Simulation summary

compound  space group  experiment  functional  remark  formation energy from the elements [eV atom⁻¹]
SrS4  P2/m, #10  -  r2SCAN  -  -0.81
HgSnSe2  P4/mmm, #123  -  r2SCAN  -  -0.28
CdScS2  R-3m, #166  -  r2SCAN  -  -1.37
Zr2MoPd  P4/mmm, #123  -  r2SCAN+SOC  -  -0.42
Ta4NbTiC3  P3m1, #156  -  r2SCAN+SOC  -  -0.73
CaRhZn  Imma  -  N12  -  -0.41
Mg3CdO2S2  C2, #5  -  SevenNet-l3i5+D3(BJ) (machine-learned potential)  -  -1.72
Nb2ZnGa5  Cmmm, #65  -  r2SCAN  -  -0.32
BaAgGaSn2  I-4m2  -  PET-MAD-S 1.6 (machine-learned potential)  -  -0.46
YCrSi  P4/nmm, #129  -  optB88-vdW  not the ground state; doubtful  -0.39
BaAl2Se2Te2  Cccm  -  vdW-DF3-opt1  -  -1.10
CaAuAgSiGe  C2221, #20  -  HSE06  -  -0.37
CaSO4  I41/amd, #141  CaSO4 (Cmcm): formation enthalpy -1432.7 kJ/mol (298 K)  AM05  doubtful: it includes the strain energy of another functional's geometry  -2.12
Bi4S3OCl4  P3m1, #156  -  LDA  doubtful: it includes the strain energy of another functional's geometry  -0.84
Ag3Ga  Pm-3m, #221  -  PET-OMAD-S (machine-learned potential)  -  -0.03
KAgCdSeS  P-1, #2  -  optB88-vdW  -  -0.80
Sr2BiSb2  Immm, #71  -  PBEsol  -  -0.81
CsBrF2  R-3m  -  LDA  doubtful: it includes the strain energy of another functional's geometry  -2.06
RbO3  P21  -  MACE-MPA-0 (machine-learned potential)  doubtful: it relaxed to a cell whose proportions differ from the given one's by over 8%  -0.82
K2ZnSiTe4  I-42m, #121  -  N12  -  -0.54
Y2TeSeH2  P-6m2, #187  -  PBEsol  -  -1.38
CaLaRhPt  Amm2, #38  -  MACE-MPA-0 (machine-learned potential)  -  -0.82
AgRhF4  Cmmm  -  r2SCAN+D3(BJ)  -  -1.54
Y2SnTe4  C2/m, #12  -  MACE-MPA-0 (machine-learned potential)  -  -1.11